DFT results

With HSE06, we obtain for ternary skutterudite Ge3Ir2S3 a calculated band gap of 1.59 eV.